rVV10 gives GeMgO4Sn2 (I4mm) (remark: doubtful: the cell is unstable against strain in DFT) an elastic tensor component C11 of 176.1 GPa, an elastic tensor component C12 of -1.62 GPa, an elastic tensor component C13 of 10.68 GPa, an elastic tensor component C33 of 28.29 GPa and an elastic tensor component C44 of -3.10 GPa.

PBEsol predicts that BaMgO2 (P4/nmm) (remark: doubtful: the cell is unstable against strain in DFT) has an elastic tensor component C11 of 98.97 GPa, an elastic tensor component C12 of 178.4 GPa, an elastic tensor component C13 of 43.02 GPa, an elastic tensor component C33 of 175.2 GPa and an elastic tensor component C44 of 39.96 GPa.

PBEsol gives MgS (magnesium sulfide) (P4_2/mnm) an elastic tensor component C11 of 49.47 GPa, an elastic tensor component C12 of 51.67 GPa, an elastic tensor component C13 of 48.78 GPa, an elastic tensor component C33 of 94.79 GPa and an elastic tensor component C44 of 15.61 GPa.

PBEsol gives intermetallic CoRh4Ti5 (P4/mmm) (remark: doubtful: the cell is unstable against strain in DFT) an elastic tensor component C11 of 190.8 GPa, an elastic tensor component C12 of 245.9 GPa, an elastic tensor component C13 of 176.0 GPa, an elastic tensor component C33 of 269.5 GPa and an elastic tensor component C44 of 56.01 GPa.

MACE-MPA-0 (machine-learned potential) gives Ti6InSi (P-6m2) an elastic tensor component C11 of 144.5 GPa, an elastic tensor component C12 of 154.1 GPa, an elastic tensor component C13 of 89.01 GPa, an elastic tensor component C33 of 230.2 GPa and an elastic tensor component C44 of 51.00 GPa.

SevenNet-l3i5 (machine-learned potential) predicts that InTaF6 (indium tantalum fluoride) (R-3m) has an elastic tensor component C11 of 17.79 GPa, an elastic tensor component C12 of 17.30 GPa, an elastic tensor component C13 of 7.83 GPa, an elastic tensor component C33 of 17.25 GPa and an elastic tensor component C44 of 4.35 GPa.

MACE-MPA-0 (machine-learned potential) gives Cs4LiI5 (R-3m) an elastic tensor component C11 of 5.62 GPa, an elastic tensor component C12 of 13.07 GPa, an elastic tensor component C13 of 8.37 GPa, an elastic tensor component C33 of 18.12 GPa and an elastic tensor component C44 of 6.97 GPa.

PBEsol gives Mg2IrSi2 (P4/mbm) (remark: doubtful: the cell is unstable against strain in DFT) an elastic tensor component C11 of 188.0 GPa, an elastic tensor component C12 of 219.9 GPa, an elastic tensor component C13 of 39.21 GPa, an elastic tensor component C33 of 183.4 GPa and an elastic tensor component C44 of 26.25 GPa.

AM05 predicts that NaInS2 (sodium indium sulfide) (P3m1) has an elastic tensor component C11 of 80.28 GPa, an elastic tensor component C12 of 33.15 GPa, an elastic tensor component C13 of 22.82 GPa, an elastic tensor component C33 of 88.29 GPa and an elastic tensor component C44 of -5.41 GPa.

vdW-DF2 gives BaO3Sb (R-3) an elastic tensor component C11 of 139.5 GPa, an elastic tensor component C12 of 120.1 GPa, an elastic tensor component C13 of 69.94 GPa, an elastic tensor component C33 of 179.6 GPa and an elastic tensor component C44 of 33.19 GPa.

PBEsol gives intermetallic AlAgZn (P-6m2) (remark: doubtful: the cell is unstable against strain in DFT) an elastic tensor component C11 of 90.07 GPa, an elastic tensor component C12 of 115.1 GPa, an elastic tensor component C13 of 73.33 GPa, an elastic tensor component C33 of 120.4 GPa and an elastic tensor component C44 of -12.88 GPa.

MACE-MPA-0 (machine-learned potential) predicts that intermetallic Cu4GaAl3 (P4/mmm) has an elastic tensor component C11 of 119.3 GPa, an elastic tensor component C12 of 79.97 GPa, an elastic tensor component C13 of 97.67 GPa, an elastic tensor component C33 of 156.1 GPa and an elastic tensor component C44 of 57.51 GPa.

PBEsol gives Pb3Se2Te2Zn (R3m) (remark: doubtful: the cell is unstable against strain in DFT) an elastic tensor component C11 of -410.4 GPa, an elastic tensor component C12 of 508.1 GPa, an elastic tensor component C13 of 27.97 GPa, an elastic tensor component C33 of 52.86 GPa and an elastic tensor component C44 of -476.0 GPa.

MACE-MPA-0 (machine-learned potential) gives NiPbO3 (nickel lead oxide) (R-3) an elastic tensor component C11 of 60.95 GPa, an elastic tensor component C12 of 22.62 GPa, an elastic tensor component C13 of 13.45 GPa, an elastic tensor component C33 of 32.49 GPa, an elastic tensor component C44 of 0.26 GPa and a highest zone-center phonon frequency of the computed cell of 524.9 cm^-1.

PBEsol gives Ag2FO2Rh (P-3m1) (remark: doubtful: the cell is unstable against strain in DFT) an elastic tensor component C11 of 132.0 GPa, an elastic tensor component C12 of 114.5 GPa, an elastic tensor component C13 of 86.56 GPa, an elastic tensor component C33 of 134.5 GPa and an elastic tensor component C44 of -61.68 GPa.

EAM (force field) gives intermetallic Zr4W (I4/m) an elastic tensor component C11 of 164.2 GPa, an elastic tensor component C12 of 52.67 GPa, an elastic tensor component C13 of 112.2 GPa, an elastic tensor component C33 of 178.4 GPa and an elastic tensor component C44 of 75.76 GPa.

PBEsol gives intermetallic Cu3AuInSn (P3m1) (remark: doubtful: the cell is unstable against strain in DFT) an elastic tensor component C11 of 128.9 GPa, an elastic tensor component C12 of 129.9 GPa, an elastic tensor component C13 of 80.01 GPa, an elastic tensor component C33 of 180.7 GPa and an elastic tensor component C44 of 2.98 GPa.

PET-OMat-S (machine-learned potential) predicts that CaCd3ZnTe5 (calcium cadmium zinc telluride) (R3m) has an elastic tensor component C11 of 46.59 GPa, an elastic tensor component C12 of 25.69 GPa, an elastic tensor component C13 of 22.41 GPa, an elastic tensor component C33 of 62.31 GPa and an elastic tensor component C44 of -4.90 GPa.

EAM (force field) predicts that WFe2Ni (P4/mmm) (remark: doubtful: it relaxed to a cell whose proportions differ from the given one's by over 8%) has an elastic tensor component C11 of 145.1 GPa, an elastic tensor component C12 of 302.1 GPa, an elastic tensor component C13 of 157.1 GPa, an elastic tensor component C33 of 221.3 GPa and an elastic tensor component C44 of 87.32 GPa.

PET-OMAD-S (machine-learned potential) predicts that YCu3As2 (yttrium copper arsenide) (P-3m1) has an elastic tensor component C11 of 189.6 GPa, an elastic tensor component C12 of 84.66 GPa, an elastic tensor component C13 of 58.60 GPa, an elastic tensor component C33 of 147.1 GPa and an elastic tensor component C44 of 6.64 GPa.

PET-OMat-S+D3(BJ) (machine-learned potential) predicts that AgBS2 (I-42d) has an elastic tensor component C11 of 143.8 GPa, an elastic tensor component C12 of 93.05 GPa, an elastic tensor component C13 of 83.63 GPa, an elastic tensor component C33 of 110.4 GPa and an elastic tensor component C44 of -246.3 GPa.

SevenNet-0 (machine-learned potential) gives intermetallic ZrPtIn (P-62m) an elastic tensor component C11 of 144.9 GPa, an elastic tensor component C12 of 167.1 GPa, an elastic tensor component C13 of 121.0 GPa, an elastic tensor component C33 of 132.8 GPa and an elastic tensor component C44 of 19.03 GPa.

MACE-MPA-0 (machine-learned potential) gives KIrS2 (potassium iridium sulfide) (R-3m) an elastic tensor component C11 of 112.3 GPa, an elastic tensor component C12 of 35.95 GPa, an elastic tensor component C13 of 29.01 GPa, an elastic tensor component C33 of 132.1 GPa and an elastic tensor component C44 of -12.11 GPa.

HSE06 gives AgSnSb (silver tin antimonide) (F-43m) an elastic tensor component C11 of 90.83 GPa, an elastic tensor component C12 of 46.17 GPa and an elastic tensor component C44 of -1.54 GPa.

SevenNet-l3i5+D3(BJ) (machine-learned potential) gives Ba2OsBiO6 (R-3) (remark: not the ground state) an elastic tensor component C11 of 154.1 GPa, an elastic tensor component C12 of 160.5 GPa, an elastic tensor component C13 of 103.5 GPa, an elastic tensor component C33 of 164.1 GPa and an elastic tensor component C44 of 8.43 GPa.

PET-OMat-S (machine-learned potential) gives intermetallic HfPdAgSn (F-43m) an elastic tensor component C11 of 114.5 GPa, an elastic tensor component C12 of 124.9 GPa and an elastic tensor component C44 of 50.65 GPa.

PET-OMAD-S (machine-learned potential) gives CaZn3Te4 (calcium zinc telluride) (P-4m2) (remark: doubtful: the cell is unstable against strain in DFT) an elastic tensor component C11 of 67.26 GPa, an elastic tensor component C12 of 18.23 GPa, an elastic tensor component C13 of 34.65 GPa, an elastic tensor component C33 of 63.35 GPa and an elastic tensor component C44 of -40.13 GPa.

PBEsol gives intermetallic Mn2Bi (P4/nmm) (remark: not the ground state; doubtful: the run may have ended in a false, metastable or unconverged electronic or spin state) an elastic tensor component C11 of 104.2 GPa, an elastic tensor component C12 of 55.86 GPa, an elastic tensor component C13 of -28.32 GPa and an elastic tensor component C33 of -275.2 GPa.

SevenNet-l3i5 (machine-learned potential) predicts that HfTaF6 (hafnium tantalum fluoride) (Fm-3m) has an elastic tensor component C11 of 273.4 GPa, an elastic tensor component C12 of 26.14 GPa and an elastic tensor component C44 of -4.78 GPa.

PBEsol gives K3NaO2 (P-4m2) (remark: doubtful: the cell is unstable against strain in DFT) an elastic tensor component C11 of 43.79 GPa, an elastic tensor component C12 of 44.45 GPa, an elastic tensor component C13 of 13.90 GPa, an elastic tensor component C33 of 73.21 GPa and an elastic tensor component C44 of -15.88 GPa.

PET-OMat-S (machine-learned potential) predicts that intermetallic CoAl3 (P4/mmm) has an elastic tensor component C11 of 221.5 GPa, an elastic tensor component C12 of 83.71 GPa, an elastic tensor component C13 of 27.17 GPa, an elastic tensor component C33 of 156.8 GPa and an elastic tensor component C44 of -19.67 GPa.

HSE06 predicts that intermetallic Ti2CuAl (P4/mmm) (remark: doubtful: the cell is unstable against strain in DFT) has an elastic tensor component C11 of 148.1 GPa, an elastic tensor component C12 of 94.76 GPa, an elastic tensor component C13 of 115.7 GPa, an elastic tensor component C33 of 157.2 GPa and an elastic tensor component C44 of 86.80 GPa.